Calculated properties

vdW-DF2 gives K2Y2SeS3 in Cm a ΔE_mix vs. P-3m1 KYS2 and P-3m1 KYSe2 of 5.022 meV per atom.

CHGNet 0.3.0 (machine-learned potential) predicts that VInO3 in R-3 (remark: without LO-TO splitting) has a highest phonon wavenumber at q = 0 (without LO–TO splitting) of 499 cm⁻¹.

r²SCAN gives Ta2Ti3Mn in R-3m an E_f of 0.00 eV/atom.

SCAN gives Ta2Nb2CN in No. 6 (fixed Ta2V2CN cell) a density of electronic states g(E) within roughly 0.2 eV on either side of the Fermi level of 0.341 states/eV per atom.

optB86b-vdW predicts that SrRhZn in Imma has a cell volume per atom of 19.5 A^3/atom.

LAK predicts that YScAlN3 in No. 156 has a cell volume per atom of 11.6 A^3/atom.

r²SCAN predicts that CaCo2SiGa in I4mm has a computed band gap of 0.00 eV.

r²SCAN gives KLiSeO4 in No. 216 an electron effective mass m* of 0.65 m₀.

HSE06 predicts that CuHf2Bi3 in No. 115 has an elastic stiffness constant C33 of 152.4 GPa, an elastic stiffness constant C44 of 36.37 GPa, a Poisson's ratio (Voigt–Reuss–Hill average) of 0.299, a speed of sound (longitudinal, polycrystalline) of 3.401 km/s, a transverse acoustic velocity vT in polycrystalline form of 1.821 km/s and a Debye characteristic temperature from elastic data of 211.4 K.

N12 predicts that Ti3Cu in No. 223 (remark: without LO-TO splitting) has a highest phonon wavenumber at q = 0 (without LO–TO splitting) of 293 cm⁻¹.

GGA-PBEsol gives V2NbMo in No. 123 (fixed V2NbFe cell) a density of electronic states g(E) within roughly 0.2 eV on either side of the Fermi level of 1.081 states/eV per atom and a ⟨vF⟩ of 4.686 10⁵ m/s.

HSE06+D3(BJ) gives ZrSn2Se6 in No. 12 a computed band gap of 0.72 eV.

Measurements on unstrained Hf (P63/mmc) find an electron–phonon coupling constant of 0.34 (by McMillan's formula). GGA-PBEsol gives hcp Hf in No. 194 ((10-10)-plane biaxial strain: +1%, cell clamped out of plane) a lowest zone-centre optic mode frequency (negative when imaginary) of 78.04 cm⁻¹, an electron-phonon mass enhancement parameter λ of 0.414 and an electron MFP at 300 K of 4.892 nm.

r2SCAN+D3(BJ) predicts that Rb2Au2SeS in No. 38 has a max. Γ phonon freq. (computed cell) of 329.1 cm⁻¹ and a ΔE_mix vs. Cmcm RbAuS and Cmcm RbAuSe of 2.246 meV per atom.

HSE06 gives Ag4Zn2Si2Se3S5 in No. 1 (ε_[100] = +3%, uniaxial) a computed band gap of 2.45 eV.

sX-LDA predicts that ordered EuSe0.5Te0.5 in No. 59 has a maximum spin magnetic moment on a single atom of 6.705 Bohr magnetons.